Simulation summary

r²SCAN gives Zr incorporated on the Ta sublattice in tetragonal O4TaV (I41md) (1 in every 6 substituted) a cell parameter a of 6.612 Å, a cell length c of 6.072 Å, an average nearest-neighbor distance at the 6-coordinate dopant site of 2.091 Å and an atomic volume change ΔΩ/Ω_0 of 0.223 %. HSE06 gives the (001) surface of RbCdGeAs2 (P-1) (12.2 Å film) a theoretical VBM–CBM gap of 1.64 eV. HSE06 gives the (10-10) surface of Zr3CoNi2Al3 (P-62m) (5.9 Å film) a vacuum work function of 3.47 eV. GGA-PBEsol predicts that orthorhombic CoFeNi (Imm2) has a cell parameter a of 2.443 Å, a cell parameter along the b axis of 3.519 Å and a cell length c of 7.457 Å. GGA-PBEsol predicts that the tetragonal Ga2InSn(100) surface (P4/nmm) (4.9 Å slab) (remark: doubtful) has a D(E) averaged from about 0.2 eV below to about 0.2 eV above E_F of 0.547 states/eV per atom. HSE06 predicts that I incorporated on the Te sublattice in monoclinic Fr2Te2Zn (C2/c) (1 in every 12 substituted) (remark: doubtful: it includes the strain energy of another functional's geometry) has a substitution energy E_sub of 1.00 eV. r²SCAN predicts that monoclinic Ag7Al4Hg (C2/m) (well-separated dopants) has a D(E) averaged from about 0.4 eV below to about 0.4 eV above E_F of 0.242 states/eV per atom. GGA-PBEsol gives Ag incorporated on the Si sublattice in orthorhombic BeN2Si (1 in every 8 substituted) (remark: doubtful: the cell isn't fully relaxed) a total magnetization of the cell of 3 μB and a highest spin magnetic moment among all atomic sites of 0.536 μB. WC predicts that the (11-20) surface of TiVMo2N4 (P-6m2) (5.6 Å film) has a D(E) averaged from about 0.2 eV below to about 0.2 eV above E_F of 0.666 states/eV per atom. PBEsol+D3(BJ) gives the tetragonal AuSb2Sn(110) surface (I-42d) (9.0 Å slab) an E_vac − E_VBM of 4.52 eV. HSE06 predicts that cubic CaH6MgRu (F-43m) has a cell parameter a of 6.892 Å. r²SCAN gives NbVCo2 (P4/mmm) a D(E) averaged from about 0.2 eV below to about 0.2 eV above E_F of 0.986 states/eV per atom, a ⟨v_F⟩ of 3.044 10⁵ m/s, a spin polarisation near the Fermi level of 33.09 % and a highest spin magnetic moment among all atomic sites of 0.981 μB.